Computed values

compound & case & functional & remark & result \\
\hline
RhCl(CO)(a) → RhCl(a) + CO(a) on the rhodium (211) surface & - & optB88-vdW//rev-vdW-DF2 & the same calculation in rev-vdW-DF2 missed its lab check & activation energy (E$_{a}$) relative to the adsorbed reactant state 0.22 eV \\
amorphous indium-zinc oxide (1:3 In:Zn) & Zn atom (bonded to 4 O at 1.96 to 2.17 Å), quenched structure 4, no defects & r2SCAN with semicore states & such values missed their lab check; a learned potential made the glass & C_Q(⁶⁷Zn) 25.1 MHz \\
surface step Pt(CH$_{3}$)$_{2}$* + O* → Pt(CH$_{2}$)(CH$_{3}$)* + OH* on the (111) face of platinum & - & harmonic transition-state theory on rev-vdW-DF2 & this method missed its lab check on barriers & log10 of the forward reaction rate per site in s⁻¹ at unit coverages and 200 °C 1.4; log10 of the forward reaction rate per site in s⁻¹ at unit coverages and 300 °C 3.2; log10 of the forward reaction rate per site in s⁻¹ at unit coverages and 400 °C 4.5; 300 °C reverse rate constant per site at unit coverages, log10(k/s⁻¹) 1.6 \\
an adlayer of CN on Si-terminated MnP-type RhSi(011) (axes b < a < c) & 1.58 nm² cell & rev-vdW-DF2 & not checked against measurements; the surface itself rearranges; at best metastable in rev-vdW-DF2; may be far too high, as forms that rebuild the surface were set aside & adlayer energy of formation normalized per adsorbate, 12.6 adsorbates per nm², reference gases CH$_{4}$, NH$_{3}$ and H$_{2}$ 3.30 eV \\
free-standing (011) slab of polar orthorhombic (Pca21) ZrO$_{2}$ with 8 cation layers & polar along c, 1×2 lateral cell, O²⁻ excess on the positive face and equal deficit on the negative face, each 1 per 76 Å² & LDA on r2SCAN+rVV10 geometries & not checked against measurements & surface energy σ (mean of both faces) 1.7 J m⁻²; energy above the bulk monoclinic (P21/c) polymorph 537.9 meV per cation; bulk energy difference ΔE, parent phase minus monoclinic (P21/c) phase 40.1 meV per cation; electron potential energy in vacuum outside the positive polar surface minus that outside the negative one -0.22 eV \\
amorphous Al2O3 with 7.2 OH per nm² & surface O atom (bonded to H and Al; level with the surface's top heavy atom; one of 2 alike) & r2SCAN ΔSCF on r2SCAN+rVV10 geometries & one small patch, and a learned potential made the glass; the surface is metastable, as it has a lower form & O 1s core-electron binding energy (CEBE) relative to vacuum after calibration to a single measured line 536.31 eV; binding energy offset of the oxygen 1s photoemission peak from the substrate's own peak 0.28 eV; initial-state component of the O 1s binding energy shift with respect to the substrate line -0.87 eV; O 1s core-level shift from the substrate line (final-state part only) 1.15 eV \\
amorphous Al2O3 on amorphous In3GaZn2O8 & model's only O atom bonded to two Al, one Ga and one In in the amorphous Al2O3 in a stack & PBEsol on HSE06 geometries & atoms' shifts narrowly missed their lab check; one small model of the interface; includes this model's interface dipole & initial-state O 1s core-level shift relative to the mean line inside amorphous In$_{3}$GaZn$_{2}$O$_{8}$ 0.21 eV \\
rearranged F-bearing amorphous SiO$_{2}$ surface in which 2.1 O atoms per nm² have each been replaced by 2 F & surface unit cell of 1.45 nm² & HSE06//r2SCAN+rVV10 & one patch of a glass that a learned potential made & energy of the highest occupied electronic state in the slab's upper half, with the vacuum level at zero -10.31 eV; conduction band edge of the slab's upper half on the absolute (vacuum) scale -1.97 eV \\